Simulation summary

- Ba3Mn2Hg2As2 in I4/mmm: r²SCAN formation energy -0.80 eV per atom